First-principles data

## scission of surface-bound CH3OH into surface-bound CH3 and OH on Mo(110) predosed with Cl to 5.3 atoms/nm², A = 1.12 nm²
rev-vdW-DF2 results
remark: this method missed its lab check on clean surfaces' barriers; the layer rearranges into a higher form than its reference, and a lower one may exist; a structure isn't fully relaxed; a lower path, on which other bonds change too, may exist
reverse reaction barrier with respect to separately adsorbed products: 2.48 eV

## reaction SiHCl3* → SiHCl2* + Cl* on Si-terminated tetragonal MoSi2(112) precovered with 1.8 C6H6 per nm², A = 1.65 nm²
rev-vdW-DF2 results
remark: this method missed its lab check on clean surfaces' barriers; an adsorbed state may be short-lived; a lower path may have been missed; the saddle is mainly another motion than the bond's breaking
reverse reaction barrier with respect to separately adsorbed products: 1.49 eV

## HCOOH* → CHOH* + O* step on an Ru(10-15) slab with 2.4 Me-amd per nm² already adsorbed, 1.69 nm² cell, Me-amd: N,N'-dimethylacetamidinate
RPBE//rev-vdW-DF2 results
reverse reaction barrier with respect to separately adsorbed products: 0.96 eV

## Si2H6 decomposition (Si2H6* → 2 SiH3*) on Si-terminated tetragonal WSi2(112) predosed with 18.5 W per nm², A = 1.24 nm²
RPBE//rev-vdW-DF2 results
remark: an adsorbed state may be short-lived; the layer is metastable; only an estimate, as no saddle converged; a reactant or product has no intact minimum
reverse reaction barrier with respect to separately adsorbed products: 1.71 eV

## formation of N2* and O* from N2O* on the Ir(111) slab with Cp preadsorbed at a surface density of 1.9 nm⁻², A = 1.61 nm²
rev-vdW-DF2 results
remark: this method missed its lab check on clean surfaces' barriers; the layer has a lower arrangement that the search missed; counts from the reactant's rearranged layer; the top may be too high, as its layer is in a higher form than the reactant's
reverse reaction barrier with respect to separately adsorbed products: 2.15 eV
transition-state energy referenced to the vapour-phase reactant: -0.72 eV

## surface step Ir(C2H4)* → Ir* + C2H4* on the Al/Ir-terminated (110) facet of IrAl at 5.9 AlCl/nm² precoverage, A = 1.02 nm²
RPBE//rev-vdW-DF2 results
remark: an adsorbed state may be short-lived; the layer rearranges into a higher form than its reference, and a lower one may exist; only an estimate, as no saddle converged
reverse reaction barrier with respect to separately adsorbed products: 1.58 eV

## SiH3Cl* dissociation to SiH3* + Cl* on the (110) face of Si-terminated Mo3Si carrying 3.7 PF3 per nm², A = 1.35 nm²
RPBE//rev-vdW-DF2 results
remark: the layer rearranges into a higher form than its reference, and a lower one may exist
reverse reaction barrier with respect to separately adsorbed products: 0.50 eV
transition-state energy referenced to the vapour-phase reactant: 0.74 eV
transition-state energy relative to that on the clean surface, both referenced to the gas phase: 1.35 eV

## SiH4* → SiH3* + H* on Si-terminated RhSi(011) (MnP type, b < a < c) with 8.8 Cl nm⁻² preadsorbed, A = 1.58 nm²
RPBE//rev-vdW-DF2 results
remark: the saddle is mainly another motion than the bond's breaking
reverse reaction barrier with respect to separately adsorbed products: 1.26 eV